{"compound": "tetragonal ScCaSe2", "space_group": "P4/mmm, tetragonal", "method": "r2SCAN", "ΔEf [eV atom⁻¹]": -2.0}
{"compound": "orthorhombic Ba4AsCl5", "space_group": "Immm, orthorhombic", "method": "LAK", "remark": "doubtful: it includes the strain energy of another functional's geometry", "ΔEf [eV atom⁻¹]": -2.6}
{"compound": "trigonal MoSnS2Se2", "space_group": "P3m1, trigonal", "method": "vdW-DF-cx", "remark": "doubtful: it includes the strain energy of another functional's geometry", "ΔEf [eV atom⁻¹]": -0.5}
{"compound": "rhombohedral Al5P3AsSb", "space_group": "R3m, rhombohedral", "method": "PET-MAD-S 1.6 (machine-learned potential)", "ΔEf [eV atom⁻¹]": -0.6}
{"compound": "rhombohedral Ag2CuMg4", "space_group": "R-3m, rhombohedral", "method": "r²SCAN+SOC", "ΔEf [eV atom⁻¹]": -0.1}
{"compound": "tetragonal Pb2Cr", "space_group": "I4/mmm, tetragonal", "method": "SevenNet-0 (machine-learned potential)", "remark": "not the ground state", "ΔEf [eV atom⁻¹]": 0.4}
{"compound": "Pt2Mo-type Ni2V", "space_group": "Immm, orthorhombic", "method": "MACE-MPA-0 (machine-learned potential)", "ΔEf [eV atom⁻¹]": -0.2}
{"compound": "V3Zn6Al2Ga", "space_group": "C2/m", "method": "r²SCAN+SOC", "ΔEf [eV atom⁻¹]": -0.2}
{"compound": "tetragonal Ir2Nb", "space_group": "I4/mmm, tetragonal", "method": "MS2", "remark": "doubtful: it includes the strain energy of another functional's geometry", "ΔEf [eV atom⁻¹]": -0.1}
{"compound": "cubic ZnIn", "space_group": "Fd-3m, cubic", "method": "TM", "ΔEf [eV atom⁻¹]": 0.2}
{"compound": "RbKCa2As2", "space_group": "P4mm", "method": "PBEsol", "ΔEf [eV atom⁻¹]": -0.8}
{"compound": "tetragonal ZnRhHf4", "space_group": "P4/mmm, tetragonal", "method": "SG4", "ΔEf [eV atom⁻¹]": -0.4}